Relaxed structures from a DFT study of interstitial O near the interface of amorphous Al2O3 on amorphous InGaZn4O7

They can include metastable forms and reference structures, such as a clean host or a free molecule. Learned potentials proposed many of the starting structures, and made any amorphous part.

A periodic cell (Al52Ga11In11O156Zn44), relaxed in r2SCAN:
274
Lattice="11 0 0 0 11 0 0 0 25.5228" pbc="T T T"
O 2.172 0.322 0.001
Zn 3.565 4.396 0.048
Al 3.615 1.352 0.055
Zn 0.547 1.326 0.203
O 5.518 3.895 0.172
O 8.556 7.748 0.171
Al 10.676 4.577 0.356
Zn 2.241 6.968 0.385
Zn 10.51 7.903 0.444
Zn 5.083 8.633 0.384
Ga 6.642 0.497 0.514
O 6.999 9.727 0.583
In 7.555 5.81 0.666
O 3.203 8.84 0.795
Zn 8.618 2.297 1.429
O 2.987 5.597 1.444
O 6.005 7.194 1.431
O 3.952 1.87 1.712
O 10.422 1.55 1.836
O 6.872 1.36 2.122
O 7.761 3.976 2.065
O 10.847 4.467 2.147
O 0.871 7.598 2.092
In 7.746 8.446 2.12
In 5.702 3.191 2.273
Zn 4.458 6.514 2.385
Zn 1.35 5.695 2.587
O 8.689 6.593 2.564
Zn 2.362 8.891 2.637
Zn 10.728 10.886 2.797
O 9.543 9.358 2.946
O 1.675 10.671 3.043
Ga 3.05 0.945 3.058
Zn 0.334 2.766 3.167
O 4.87 4.871 3.32
Zn 10.482 7.677 3.531
In 8.95 4.81 3.637
O 3.796 7.901 3.624
O 6.954 9.581 3.648
Zn 6.311 0.615 3.85
O 2.159 2.423 3.811
O 4.405 10.973 3.821
O 5.489 2.506 4.378
O 1.956 5.453 4.446
Zn 5.269 8.946 4.437
Ga 8.651 10.013 4.594
O 10.204 3.352 4.71
In 3.433 3.833 4.663
O 10.289 0.158 4.789
Zn 5.742 5.743 4.829
O 0.925 8.364 4.848
O 9.964 6.289 5.032
Zn 2.607 7.291 5.076
Zn 1.019 10.309 5.228
O 7.676 0.437 5.347
O 7.568 5.007 5.269
O 6.358 7.378 5.554
Zn 4.308 0.515 5.699
In 0.387 4.809 5.749
O 8.93 8.629 5.778
Zn 9.447 1.574 5.902
Ga 8.133 6.856 5.899
O 4.651 4.654 6.09
O 2.455 0.233 6.178
In 6.462 3.23 6.167
O 5.084 9.755 6.2
In 10.754 7.931 6.602
O 1.852 3.575 6.659
O 3.268 7.73 6.827
Zn 6.665 10.793 6.906
O 5.413 1.454 7.03
Zn 1.547 1.648 7.013
O 8.216 2.464 7.13
Zn 5.364 8.148 7.233
O 0.601 6.15 7.423
O 0.776 9.502 7.44
Zn 2.832 9.596 7.41
O 10.731 1.485 7.58
O 8.762 6.884 7.713
Zn 4.687 5.099 7.972
O 6.264 4.032 8.194
Zn 2.374 6.784 8.218
O 6.787 9.604 8.42
Zn 9.725 2.861 8.527
Ga 1.995 3.827 8.523
O 5.587 6.748 8.511
Zn 4.253 1.182 8.564
Zn 0.069 10.845 8.624
Zn 7.013 2.338 8.767
Zn 7.312 5.617 8.818
O 2.582 2.111 8.889
Zn 10.268 5.697 8.919
O 3.869 10.294 8.916
O 3.129 5.122 9.129
In 8.383 8.496 9.147
O 8.807 4.463 9.315
O 0.419 3.995 9.421
O 9.533 10.149 9.675
O 2.365 7.743 9.836
O 5.703 1.406 9.91
Zn 5.707 10.225 10.044
O 8.584 2.038 10.054
O 10.434 7.135 10.202
O 1.194 10.966 10.246
O 7.516 7.046 10.367
Zn 5.516 7.262 10.366
In 2.864 9.605 10.692
Ga 8.572 0.37 10.809
In 2.172 1.696 10.983
Ga 1.074 7.256 11.016
Ga 8.435 3.671 11.077
Zn 3.477 5.113 11.221
O 4.785 8.828 11.228
O 6.617 3.914 11.32
O 7.157 10.403 11.333
Ga 5.43 2.479 11.368
Zn 0.443 4.384 11.384
Zn 10.813 10.01 11.385
O 3.725 3.193 11.506
Zn 8.952 6.871 11.665
O 3.524 0.31 11.795
O 9.626 4.921 11.812
O 4.953 6.141 11.941
O 1.716 5.782 12.026
O 1.156 8.785 12.04
O 9.785 0.418 12.181
O 0.741 2.643 12.174
O 9.287 8.618 12.483
Zn 6.477 5.293 12.76
O 8.451 2.65 12.865
Zn 4.79 7.852 12.963
Zn 7.702 9.591 12.986
O 5.663 1.637 13.104
Ga 10.172 1.987 13.124
Al 4.167 0.535 13.395
Zn 10.823 8.405 13.531
O 8.02 6.208 13.591
Zn 9.664 5.246 13.772
O 3.041 7.556 13.872
Zn 4.311 3.285 14.035
Al 2.019 6.09 14.026
Ga 7.116 2.43 14.107
O 6.409 8.322 14.098
Zn 1.571 2.646 14.162
O 2.72 4.438 14.221
O 0.216 6.609 14.209
O 3.223 1.674 14.251
O 6.187 4.083 14.328
O 4.402 9.979 14.274
O 10.524 3.721 14.386
O 0.113 1.28 14.474
O 1.884 10.246 14.587
O 7.28 10.668 14.595
Al 3.047 8.946 14.931
O 0.716 9.368 14.948
Al 7.624 7.296 14.951
Al 5.892 9.774 15.244
Al 0.308 0.031 15.598
O 7.765 1.924 15.778
O 9.122 7.829 15.784
Al 8.109 0.226 16.019
O 4.348 5.706 16.001
O 1.825 6.036 15.983
Al 0.17 6.726 16.049
O 4.582 3.255 16.14
Al 10.744 3.761 16.105
Al 2.959 4.441 16.129
Al 5.901 4.791 16.052
O 9.669 10.472 16.083
O 1.488 3.25 16.25
O 6.834 6.394 16.215
O 5.342 0.166 16.547
O 10.105 5.411 16.586
O 3.175 8.442 16.59
O 6.44 8.925 16.707
O 7.385 4.174 17.002
Al 9.727 8.962 16.994
O 0.894 0.528 17.099
Al 4.833 1.793 17.092
O 0.304 8.145 17.165
O 9.834 2.866 17.255
Al 3.511 6.482 17.41
Al 1.614 1.998 17.533
Al 7.937 2.543 17.551
Al 8.561 5.367 17.552
O 7.699 0.081 17.767
Al 6.431 7.464 17.789
Al 1.916 8.649 17.848
O 3.284 1.536 17.933
O 3.058 4.728 17.921
Al 6.072 10.263 17.99
O 6.142 2.354 18.209
O 5.04 6.538 18.42
O 7.797 6.616 18.564
O 2.451 7.206 18.642
O 9.433 9.432 18.689
O 1.09 2.946 18.924
O 2.22 10.036 18.853
O 8.771 1.925 19.129
Al 10.193 3.078 19.112
O 9.178 4.587 19.107
O 5.945 8.821 19.066
O 5.08 0.143 19.338
Al 8.921 0.156 19.252
Al 3.321 0.353 19.256
Al 2.499 4.186 19.477
Al 5.728 3.107 19.728
O 3.928 3.111 20.105
O 6.455 4.698 20.063
O 1.136 5.298 20.076
Al 5.191 5.939 20.078
Al 9.995 8.508 20.07
Al 8.183 5.63 20.161
O 0.724 8.413 20.154
O 10.667 0.257 20.27
Al 2.025 6.965 20.344
Al 1.177 10.148 20.429
O 9.337 6.995 20.48
O 3.571 5.587 20.642
Al 5.026 8.653 20.575
O 7.743 10.808 20.573
O 2.438 0.434 20.799
Al 6.094 0.354 20.875
O 10.534 3.034 20.952
O 3.299 8.345 20.994
O 5.892 2.078 21.157
O 5.85 7.168 21.189
Al 0.571 4.366 21.433
Al 10.737 1.432 21.678
O 9.52 9.191 21.658
O 5.289 9.99 21.672
Al 4.237 2.638 21.852
O 8.366 5.55 22.036
O 2.188 3.759 22.056
O 1.827 6.64 22.152
Al 9.026 7.299 22.202
Al 8.398 10.484 22.238
O 0.948 10.069 22.37
O 9.228 1.13 22.533
Al 3.283 5.339 22.516
Al 2.343 0.321 22.592
O 3.953 1.151 22.782
O 4.708 4.087 22.82
Al 2.967 8.073 22.765
O 6.829 0.325 23.01
O 1.059 1.616 22.951
O 10.786 4.812 22.975
O 7.626 7.944 23.009
Al 5.968 7.223 23.086
O 4.206 6.831 23.169
Al 8.953 4.579 23.348
O 10.432 7.494 23.292
O 7.548 3.379 23.403
Al 10.611 9.312 23.384
Al 5.063 10.568 23.398
O 3.251 9.849 23.504
Al 7.894 1.661 23.561
Al 0.816 6.356 23.673
Al 1.64 3.265 23.786
O 8.959 9.949 23.908
Al 6.035 4.219 24.001
O 2.275 5.092 24.099
O 5.747 8.868 24.101
O 6.531 5.883 24.21
O 1.933 7.865 24.242
Al 7.694 8.889 24.561
O 3.02 2.739 24.768
Al 2.116 9.571 25.027
O 5.042 0.414 25.096
O 0.391 3.158 25.119
O 9.069 4.73 25.132
O 0.292 9.543 25.1
O 8.016 1.475 25.286
O 0.337 6.144 25.441

A periodic cell (Al52Ga11In11O156Zn44, charge -1, net moment 1 μB), relaxed in r2SCAN:
274
Lattice="11 0 0 0 11 0 0 0 25.5228" pbc="T T T"
Al 3.638 1.361 0.027
Zn 3.559 4.375 0.03
Zn 0.575 1.337 0.201
O 5.505 3.843 0.175
O 8.591 7.759 0.192
Al 10.701 4.567 0.333
Zn 2.267 6.965 0.383
Zn 10.543 7.883 0.444
Zn 5.101 8.629 0.405
Ga 6.672 0.501 0.516
O 7.045 9.735 0.593
In 7.594 5.819 0.689
O 3.218 8.838 0.806
Zn 8.642 2.297 1.434
O 3.006 5.584 1.43
O 6.022 7.202 1.451
O 3.954 1.876 1.687
O 10.444 1.539 1.834
O 6.901 1.353 2.127
O 7.768 3.968 2.054
O 10.868 4.451 2.118
O 0.882 7.582 2.09
In 7.769 8.448 2.136
In 5.707 3.175 2.28
Zn 4.473 6.494 2.389
Zn 1.365 5.675 2.571
O 8.684 6.572 2.555
Zn 2.364 8.881 2.654
Zn 10.724 10.882 2.817
Ga 3.059 0.936 3.028
O 9.555 9.34 2.996
O 1.677 10.673 3.013
Zn 0.346 2.766 3.17
O 4.867 4.85 3.325
Zn 10.511 7.662 3.533
In 8.956 4.79 3.633
O 3.796 7.878 3.626
O 6.972 9.565 3.676
O 2.178 2.425 3.774
O 4.429 10.955 3.76
Zn 6.35 0.598 3.854
O 5.519 2.477 4.372
O 1.953 5.454 4.436
Zn 5.269 8.927 4.429
O 10.228 3.373 4.692
In 3.413 3.826 4.676
Ga 8.659 9.987 4.652
O 10.288 0.145 4.816
Zn 5.743 5.72 4.84
O 0.963 8.383 4.826
O 9.956 6.303 5.006
Zn 2.629 7.265 5.098
O 7.565 4.973 5.25
Zn 1.042 10.339 5.237
O 7.673 0.401 5.4
O 6.37 7.365 5.546
Zn 4.336 0.568 5.62
In 0.382 4.828 5.75
Ga 8.142 6.811 5.892
O 8.938 8.614 5.863
Zn 9.481 1.498 6.015
O 2.483 0.306 6.09
O 4.649 4.629 6.083
In 6.477 3.194 6.187
O 5 9.733 6.176
In 10.81 7.994 6.587
O 1.832 3.589 6.656
O 3.274 7.678 6.854
Zn 6.601 10.774 6.934
O 5.398 1.441 6.983
Zn 1.595 1.635 7.084
O 8.277 2.484 7.153
Zn 2.973 9.626 7.249
Zn 5.411 8.138 7.254
O 0.565 6.202 7.405
O 0.897 9.53 7.413
O 10.789 1.407 7.643
O 8.657 6.729 7.701
Zn 4.645 5.094 7.961
O 6.226 4.008 8.185
Zn 2.293 6.93 8.31
O 6.742 9.467 8.349
Ga 1.969 3.855 8.522
O 5.545 6.717 8.533
Zn 4.297 1.226 8.594
Zn 9.839 2.75 8.668
Zn 7.184 2.403 8.809
Zn 7.259 5.573 8.845
Zn 10.132 5.617 8.79
O 3.913 10.306 8.797
Zn 0.227 10.758 8.762
O 2.592 2.152 8.893
O 3.046 5.226 9.072
In 8.406 8.419 9.096
O 0.356 4.037 9.374
O 8.71 4.328 9.368
O 9.511 10.125 9.377
O 5.918 1.341 9.769
O 2.157 7.922 9.941
Zn 5.837 10.255 10.014
O 10.246 7.054 10.063
O 8.767 1.923 10.223
O 1.236 0.033 10.424
O 7.501 7.017 10.36
Zn 5.55 7.283 10.382
In 3.002 9.736 10.605
Ga 8.847 0.137 10.766
Ga 0.804 7.379 11.007
In 2.178 1.841 11.121
Ga 8.334 3.578 11.117
Zn 3.401 5.188 11.097
O 4.866 8.879 11.203
O 7.375 10.187 11.244
O 3.984 0.635 11.301
Ga 5.285 2.202 11.311
O 3.738 3.315 11.338
O 6.519 3.686 11.342
Zn 0.183 4.477 11.361
Zn 8.943 6.929 11.67
O 9.358 4.962 11.92
O 1.558 5.815 11.894
O 4.879 6.146 11.895
O 0.446 2.699 12.026
O 0.05 8.463 12.195
O 9.833 0.176 12.315
Zn 0.568 10.31 12.277
Zn 6.153 5.005 12.744
O 2.462 10.09 12.702
Ga 10.082 1.853 13.038
Zn 4.721 7.846 12.966
Zn 7.416 9.551 13.016
Al 3.817 0.353 13.082
O 5.524 1.467 13.112
O 8.409 2.656 13.053
O 8.595 7.966 13.267
O 2.773 1.745 13.404
Al 1.968 6.136 13.701
O 2.949 7.588 13.682
Zn 8.999 4.7 13.847
Zn 4.135 3.082 13.915
Zn 10.415 8.29 14.042
Ga 6.935 2.153 14.146
Zn 1.364 2.905 14.129
O 7.425 5.727 14.135
O 2.671 4.561 14.184
O 6.152 8.313 14.21
O 4.198 10.159 14.334
O 5.979 3.776 14.365
O 10.569 3.973 14.443
Al 2.578 9.186 14.425
O 0.053 1.412 14.468
O 0.49 6.69 14.502
O 0.81 9.668 14.644
O 7.141 10.601 14.681
Al 7.662 7.425 14.813
Al 5.606 9.79 15.33
Al 0.264 0.092 15.527
Al 6.326 5.078 15.699
O 7.738 1.838 15.82
O 9.111 8.041 15.761
O 4.017 2.818 15.877
Al 8.032 0.133 16.088
Al 3.068 4.364 16.065
O 4.617 5.481 16.086
Al 10.747 3.919 16.157
O 2.928 8.82 16.18
O 9.691 10.573 16.171
O 1.453 3.371 16.254
Al 0.541 6.673 16.254
O 2.168 6.024 16.395
O 7.101 6.616 16.377
O 5.282 0.203 16.627
O 7.584 4.275 16.769
O 10.246 5.564 16.763
O 6.085 8.909 16.795
O 1.111 0.574 16.903
Al 9.845 9.012 17.007
Al 4.753 1.819 17.077
O 9.872 2.902 17.215
O 0.418 8.209 17.163
Al 7.991 2.658 17.445
Al 1.681 2.067 17.481
Al 8.572 5.55 17.531
Al 3.656 6.222 17.536
Al 2.071 8.759 17.698
O 7.656 10.895 17.814
Al 6.466 7.523 17.881
O 3.245 4.522 18.005
Al 5.989 10.247 18.034
O 3.295 1.604 18.076
O 6.127 2.511 18.077
O 5.139 6.509 18.502
O 2.674 7.338 18.571
O 7.828 6.672 18.718
O 9.525 9.403 18.715
O 2.256 10.066 18.844
O 1.089 2.931 18.921
O 8.772 1.878 19.012
Al 10.188 3.069 19.062
O 9.131 4.557 19.059
Al 8.905 0.11 19.217
O 6.021 8.841 19.183
Al 3.341 0.375 19.305
O 5.103 0.174 19.388
Al 2.544 4.101 19.562
Al 5.765 3.09 19.691
O 1.206 5.343 19.992
O 6.504 4.653 20.106
Al 5.272 5.905 20.144
Al 10.069 8.436 20.076
O 3.99 3.07 20.197
Al 8.232 5.6 20.186
O 0.798 8.405 20.17
O 10.705 0.272 20.275
Al 2.113 7.011 20.281
Al 1.2 10.149 20.422
O 9.518 6.883 20.539
O 3.625 5.581 20.648
Al 5.078 8.621 20.637
O 7.797 10.807 20.593
O 2.465 0.403 20.836
Al 6.147 0.322 20.893
O 10.514 3.086 20.918
O 3.353 8.339 21.014
O 6.009 2.061 21.137
O 5.894 7.141 21.257
Al 0.538 4.466 21.365
Al 10.764 1.479 21.641
O 9.533 9.144 21.64
O 5.34 9.972 21.708
Al 4.407 2.588 21.883
O 2.128 3.829 21.991
O 8.332 5.563 22.059
O 1.851 6.646 22.126
Al 9.063 7.296 22.218
Al 8.466 10.487 22.234
O 0.974 10.055 22.4
O 9.274 1.146 22.533
Al 3.285 5.332 22.494
Al 2.37 0.312 22.61
O 4.016 1.126 22.789
O 4.732 4.068 22.84
Al 2.988 8.059 22.769
O 1.095 1.631 22.906
O 10.77 4.854 22.941
O 6.877 0.316 23.027
Al 5.998 7.206 23.132
O 7.663 7.922 23.053
O 4.224 6.815 23.192
Al 8.956 4.59 23.348
O 10.456 7.5 23.326
O 7.563 3.375 23.419
Al 10.658 9.305 23.412
Al 5.101 10.549 23.418
O 3.286 9.836 23.516
Al 7.935 1.659 23.564
Al 1.645 3.268 23.721
Al 0.84 6.354 23.658
O 9.008 9.949 23.903
Al 6.052 4.208 24.033
O 2.283 5.079 24.075
O 5.779 8.858 24.13
O 1.955 7.858 24.243
O 6.541 5.869 24.265
Al 7.737 8.896 24.574
O 3.019 2.73 24.722
Al 2.144 9.566 25.031
O 5.07 0.408 25.106
O 0.395 3.151 25.07
O 9.089 4.737 25.129
O 0.324 9.533 25.13
O 8.053 1.472 25.29
O 0.371 6.13 25.432
O 2.195 0.327 25.486

A periodic cell (Al52Ga11In11O156Zn44, charge -1, net moment 1 μB), relaxed in r2SCAN:
274
Lattice="11 0 0 0 11 0 0 0 25.5228" pbc="T T T"
Al 3.619 1.351 0.033
Zn 3.551 4.384 0.038
Zn 0.566 1.343 0.219
O 5.508 3.885 0.175
O 8.562 7.746 0.177
Al 10.684 4.575 0.339
Zn 2.24 6.965 0.38
Zn 5.079 8.62 0.398
Ga 6.644 0.491 0.516
Zn 10.515 7.889 0.458
O 7.006 9.722 0.591
In 7.561 5.805 0.686
O 3.193 8.832 0.791
Zn 8.624 2.289 1.431
O 2.988 5.592 1.437
O 6 7.194 1.441
O 3.951 1.876 1.686
O 10.433 1.55 1.844
O 6.882 1.353 2.119
O 7.766 3.962 2.07
O 10.86 4.464 2.124
O 0.865 7.594 2.105
In 7.757 8.443 2.136
In 5.702 3.185 2.288
Zn 4.456 6.503 2.401
O 8.658 6.569 2.546
Zn 1.352 5.691 2.591
Zn 2.361 8.895 2.65
Zn 10.74 10.892 2.832
Ga 3.061 0.951 3.045
O 9.552 9.356 2.981
O 1.685 10.686 3.006
Zn 0.347 2.783 3.179
O 4.871 4.867 3.338
In 8.96 4.809 3.645
Zn 10.52 7.701 3.58
O 3.79 7.897 3.632
O 6.967 9.572 3.671
O 2.184 2.446 3.782
O 4.431 10.97 3.772
Zn 6.349 0.609 3.855
O 5.524 2.493 4.379
Zn 5.267 8.944 4.444
O 1.952 5.475 4.454
Ga 8.659 10.008 4.635
O 10.244 3.392 4.711
In 3.415 3.85 4.697
O 10.3 0.162 4.82
Zn 5.759 5.739 4.852
O 0.954 8.4 4.871
O 9.964 6.311 5.019
Zn 2.624 7.293 5.116
O 7.581 4.999 5.273
Zn 1.033 10.349 5.304
O 7.679 0.42 5.387
Zn 4.357 0.587 5.632
O 6.387 7.382 5.567
In 0.388 4.854 5.784
O 8.958 8.632 5.825
Ga 8.161 6.844 5.927
Zn 9.51 1.534 6.001
O 2.504 0.325 6.111
O 4.667 4.647 6.098
In 6.498 3.214 6.191
O 5.016 9.753 6.193
O 1.87 3.617 6.669
In 10.792 8.017 6.65
O 3.292 7.695 6.867
Zn 6.634 10.787 6.937
O 5.431 1.457 6.991
Zn 1.629 1.666 7.095
O 8.307 2.51 7.14
Zn 5.454 8.161 7.272
Zn 3.008 9.64 7.268
O 0.58 6.225 7.45
O 0.907 9.566 7.428
O 10.823 1.452 7.647
O 8.731 6.841 7.741
Zn 4.694 5.122 7.974
O 6.273 4.035 8.186
Zn 2.332 6.927 8.319
O 6.768 9.505 8.371
Ga 2.03 3.878 8.534
O 5.596 6.739 8.549
Zn 4.332 1.248 8.589
Zn 9.869 2.827 8.633
Zn 7.226 2.442 8.815
O 3.935 10.333 8.827
Zn 0.25 10.809 8.775
O 2.65 2.181 8.931
Zn 7.31 5.603 8.865
Zn 10.186 5.712 8.908
O 3.108 5.236 9.114
In 8.41 8.488 9.213
O 0.42 4.067 9.374
O 8.782 4.4 9.373
O 9.556 10.176 9.429
O 5.918 1.414 9.795
O 2.185 7.902 9.952
Zn 5.806 10.284 10.025
O 8.777 1.987 10.16
O 10.264 7.135 10.229
O 1.303 0.069 10.429
O 7.518 7.032 10.417
Zn 5.559 7.272 10.401
In 3.017 9.713 10.628
Ga 8.849 0.234 10.771
Ga 0.882 7.357 11.082
In 2.3 1.823 11.156
Ga 8.446 3.617 11.155
Zn 3.439 5.218 11.161
O 4.868 8.856 11.22
O 7.383 10.237 11.196
Ga 5.42 2.358 11.3
O 6.619 3.82 11.318
Zn 0.375 4.428 11.339
O 4.05 0.533 11.378
O 3.819 3.33 11.42
Zn 8.851 6.876 11.806
O 9.584 4.935 11.883
O 4.935 6.141 11.944
O 1.64 5.825 11.982
O 0.588 2.68 12.097
Zn 0.547 10.514 12.242
O 9.836 0.303 12.306
O 0.387 8.598 12.285
Zn 6.38 5.157 12.749
O 2.325 9.913 12.73
O 8.402 2.578 12.912
Zn 4.691 7.828 12.978
Zn 7.438 9.653 12.987
Al 4.13 0.497 13.145
O 5.617 1.632 13.119
Ga 10.125 1.981 13.161
O 8.737 8.227 13.267
O 2.91 1.69 13.437
O 7.863 5.912 13.741
Zn 9.639 5.209 13.845
O 2.951 7.529 13.81
Zn 4.202 3.211 13.879
Al 1.982 6.079 13.922
Zn 10.492 8.398 14.028
Ga 7.05 2.344 14.14
O 6.191 8.32 14.139
Zn 1.463 2.728 14.161
O 2.628 4.432 14.195
O 4.224 10.135 14.239
O 0.22 1.169 14.366
O 6.088 3.964 14.387
O 0.246 6.493 14.376
O 10.437 3.619 14.45
Al 2.633 9.134 14.552
O 7.065 10.664 14.621
Al 7.692 7.405 14.743
O 0.878 9.524 14.862
Al 5.628 9.741 15.294
Al 0.219 10.98 15.588
O 7.747 1.856 15.797
O 4.076 2.803 15.848
O 9.13 7.789 15.843
Al 6.138 4.966 15.914
Al 7.972 0.121 16.034
O 9.582 10.42 16.039
Al 2.976 4.264 16.095
O 4.449 5.416 16.075
O 2.023 6 16.147
O 6.864 6.552 16.137
Al 10.699 3.718 16.16
Al 0.373 6.629 16.191
O 1.412 3.211 16.267
O 3.092 8.834 16.267
O 5.242 0.129 16.614
O 10.219 5.38 16.696
O 6.403 8.976 16.725
O 7.486 4.23 16.912
Al 9.771 8.921 16.999
O 0.841 0.519 17.063
Al 4.695 1.742 17.057
O 0.372 8.141 17.16
O 9.792 2.818 17.292
Al 7.903 2.545 17.505
Al 3.518 6.215 17.451
Al 1.568 1.965 17.568
Al 8.638 5.4 17.578
Al 2.057 8.723 17.648
Al 6.433 7.473 17.732
O 7.652 0.07 17.803
O 3.219 1.513 18.027
O 3.099 4.525 17.964
Al 6.028 10.249 18.015
O 6.041 2.451 18.072
O 5.067 6.487 18.381
O 2.553 7.264 18.533
O 7.787 6.613 18.551
O 9.458 9.434 18.682
O 2.222 10.005 18.843
O 1.031 2.908 18.962
Al 10.136 3.053 19.14
O 9.171 4.59 19.132
O 5.917 8.796 19.071
Al 8.889 0.151 19.242
O 8.68 1.932 19.151
Al 3.325 0.304 19.287
O 5.091 0.152 19.377
Al 2.488 4.107 19.544
Al 5.711 3.083 19.676
O 6.452 4.667 20.043
O 1.138 5.321 20.017
Al 5.205 5.92 20.048
Al 10.002 8.497 20.065
O 3.938 3.064 20.16
Al 8.151 5.631 20.163
O 0.726 8.384 20.178
O 10.666 0.266 20.263
Al 2.043 6.992 20.262
Al 1.173 10.124 20.408
O 9.322 6.991 20.475
O 3.578 5.571 20.603
Al 5.035 8.623 20.58
O 7.753 10.771 20.583
O 2.437 0.385 20.811
Al 6.115 0.327 20.904
O 10.489 3.056 20.975
O 3.308 8.33 20.972
O 5.96 2.07 21.122
O 5.864 7.133 21.18
Al 0.521 4.428 21.395
Al 10.743 1.442 21.67
O 9.528 9.179 21.657
O 5.309 9.949 21.685
Al 4.346 2.595 21.861
O 2.126 3.809 22.002
O 8.338 5.556 22.035
O 1.828 6.636 22.114
Al 9.023 7.302 22.198
Al 8.416 10.474 22.241
O 0.944 10.061 22.383
O 9.239 1.122 22.537
Al 3.267 5.331 22.475
Al 2.347 0.305 22.591
Al 2.959 8.055 22.738
O 3.986 1.121 22.763
O 4.709 4.07 22.818
O 1.08 1.621 22.919
O 6.832 0.324 22.996
O 10.758 4.848 22.957
O 7.623 7.943 23.01
O 4.207 6.818 23.142
Al 5.97 7.207 23.084
Al 8.939 4.589 23.344
O 10.428 7.49 23.291
O 7.542 3.376 23.406
Al 10.615 9.302 23.391
Al 5.067 10.537 23.403
O 3.257 9.831 23.493
Al 7.901 1.658 23.556
Al 1.641 3.265 23.74
Al 0.819 6.357 23.653
O 8.96 9.941 23.911
Al 6.03 4.218 24.013
O 2.275 5.082 24.073
O 5.749 8.852 24.116
O 6.529 5.879 24.221
O 1.939 7.851 24.225
Al 7.697 8.879 24.569
O 3.023 2.731 24.727
Al 2.116 9.559 25.015
O 5.047 0.402 25.09
O 0.394 3.158 25.086
O 9.07 4.731 25.128
O 0.296 9.52 25.106
O 8.018 1.467 25.281
O 0.348 6.142 25.428
O 2.174 0.322 25.48
